Computed values

| Crystal | Symmetry | Case | Functional | Remark | Result |
|---|---|---|---|---|---|
| rutile SnO2 | - | H_i-Ga_Sn, charge +1, spin 1/2, about C1 symmetry, nucleus: H with 1 O at 0.98 Å, part of the defect, 2.45 Å from the atom with the most spin | HSE06 | - | weakest principal component of the ¹H hyperfine interaction -3.47 MHz; ¹H principal hyperfine coupling constant (intermediate in magnitude) -5.79 MHz; ¹H principal hyperfine coupling constant (largest in magnitude) 9.96 MHz |
| Ruddlesden-Popper Sr4Ti3O10 with 2 Sr replaced by Pb per 2 formula units | - | lowest arrangement found, stress-free, space group P-1 | r2SCAN+rVV10 | not checked against measurements | ⟨Pb–X⟩ bond length 2.549 Å; shortest nearest-neighbour bond length at Pb sites 2.368 Å; effective CN of Pb atoms 6.1; max. Pb displacement from ideal site 0.15 Å; ⟨Sr–X⟩ bond length 2.716 Å; shortest nearest-neighbour bond length at Sr sites 2.531 Å |
| CdTe | - | V_Cd defect, net spin 0 μB at charge 0 and 1 μB at charge -1 | r2SCAN | the spin is unsure; one charge is never the lowest (negative U) | mass-weighted displacement ΔQ between charge states 0 and -1 18.66 amu^½ Å; ΔR_max between charge states 0 and -1 0.77 Å |
| gaseous NbBr2 | - | name: niobium dibromide | binary-encounter-Bethe (BEB) theory on G0W0 levels//ωB97X-D3(BJ) | not checked against measurements | electron-impact ionisation rate coefficient for Maxwellian electrons at kT = 2 eV 7.3e-16 m³/s; electron-impact ionisation rate coefficient for Maxwellian electrons at kT = 3 eV 5.1e-15 m³/s; electron-impact ionisation rate coefficient for Maxwellian electrons at kT = 5 eV 2.9e-14 m³/s; electron-impact ionisation rate coefficient for Maxwellian electrons at kT = 10 eV 1.2e-13 m³/s |
| hafnon (HfSiO4) | - | Y_Hf-Si_Hf, charge 0, spin 1/2, about Cs symmetry, nucleus: Si with 4 O at 1.59 to 1.65 Å, 3.1 Å from the atom with the most spin | DD-PBE0 on HSE06 geometries | a lower, rearranged state exists; the isotropic part lacks core polarization | isotropic part of the ²⁹Si hyperfine tensor 1.19 MHz; ²⁹Si anisotropic HFCC A_aniso (A∥ = A_iso + 2A_aniso) -0.38 MHz |
| tetragonal Ta4N5 | #87 | one B atom captured by the Ta monovacancy | r2SCAN | not checked against measurements | log₁₀ cv for 50% B trapping at 100 °C (cv in vacancies per host atom) -28.3; log₁₀ cv for 50% B trapping at 400 °C (cv in vacancies per host atom) -15.8; log₁₀ cv for 50% B trapping at 800 °C (cv in vacancies per host atom) -10.1 |
| α-cristobalite SiO2(101) bearing 4.9 Si–H bonds per nm² | - | one impact of a neutral 25 eV Ar atom, incident along the normal, aimed at a point 0.1 Å from the highest Si atom, on a line that passes 0.68 Å from H 1.3 Å above the top and 0.10 Å from Si at the top, slab at 0 K, at the moment of the greatest force on the projectile | r2SCAN molecular dynamics | the total energy wasn't well conserved; one trajectory, not a mean | projectile kinetic energy 4.90 eV |
| amorphous In-Zn oxide (In:Zn = 5:1) | - | In atom (bonded to 6 O; 2.62 Å from the defect) at an O vacancy holding two H (charge +2; as one H on metal and a hydroxyl; the missing O was bonded to 2 In and 1 Zn; nearest metals Zn at 1.9 Å, In at 2.3 Å, In at 2.5 Å, Zn at 2.7 Å and In at 3.4 Å) | r2SCAN | such values missed their lab check, which had only other elements; a learned potential made the glass | C_Q (e²qQ/h) of ¹¹⁵In -319 MHz; EFG tensor asymmetry 0.48 |
| aqueous-phase F⁻ plus NH4⁺ step cleaving the Ge-Ge bond of GeH(GeH3)2-GeH3 (cluster representation of germanium) | - | 3 further explicit waters, etchant at 1 mol/L, its parts already together, direct path with no adduct | ωB97M-V/SMD//B3LYP-D4 | this method missed its lab check; ωB97M-V's barriers for Ge and SiGe are far above those from measured etch rates | maximum Gibbs energy rise from the reactants or any minimum to a later transition state at 25 °C 158.4 kJ/mol; log10 of the reaction rate per bond in 1/s from the Eyring equation at 25 °C with the preassociated etchant complex at 1 M -15.0 |
| amorphous indium-zinc oxide (2:1 In:Zn) | - | O atom (neighbours In at 2.08 Å (which has 6 O), In at 2.10 Å (5 O), In at 2.23 Å (3 O); 2.43 Å from the defect) at an O vacancy with one H 3.1 Å away (charge -1; as H on metal; the missing O was bonded to 3 In; the metals nearest to the vacant site are In at 1.5 Å, In at 2.1 Å, In at 2.4 Å, Zn at 2.4 Å and In at 3.6 Å) | HSE06 ΔSCF on r2SCAN geometries | not checked against measurements; a learned potential made the glass; it may ionize in a larger cell; metals trap two of the electrons, and in HSE06 such forms are almost never as stable as charge +1; includes a lasting rearrangement of the glass; without the cell's charged background, about 0.2 eV higher per unit of positive charge | O 1s core-level binding energy shift relative to the O average in the defect-free film -0.68 eV |
| α-Al2O3 | R-3c | Y on Al's site next to Y on Al's site, charge +1, spin 1/2, about C1 symmetry, nucleus: O with 2 Al at 1.87 to 1.95 Å and 2 Y at 2.13 to 2.24 Å, 2.23 Å from the atom with the most spin | r2SCAN on HSE06 geometries | - | quadrupolar coupling constant χ of oxygen-17 -4.24 MHz; Voronoi atomic spin population ρ 0.281 electrons |
| SrTiO3/SrSnO3 superlattice (perovskite structure, (110) orientation) | - | 1 and 1 cation planes in turn, stress-free, space group P21, pseudocubic axes a ≤ b | PBEsol | not checked against measurements; omits the quantum motion that keeps real SrTiO3 non-polar | mean polar off-centring of titanium along the a axis 0.000 Å; average Ti polar off-centering along b 0.000 Å; c component of the average Ti polar displacement 0.161 Å; ionic contribution to the polarization based on formal charges 12.5 μC/cm² |